{"compound": "clean W(110) surface", "system": "surface W atom (bonded to 10 W, and to O of the adsorbate; 0.1 Å above the adsorbate-free surface's top heavy atom) beside the adsorbed product of the step AlMe2(OiPr) → AlMe(OiPr)* + Me*, 0.88 nm⁻² coverage", "method": "RPBE ΔSCF on r2SCAN+rVV10 geometries", "remark": "its lab check passed, but had no case like this; the product may have lower forms", "binding energy of the W 4f7/2 photoemission line (zero at the Fermi level, calibrated using one measured line) [eV]": 31.45, "W 4f7/2 BE shift from the substrate signal [eV]": 0.06}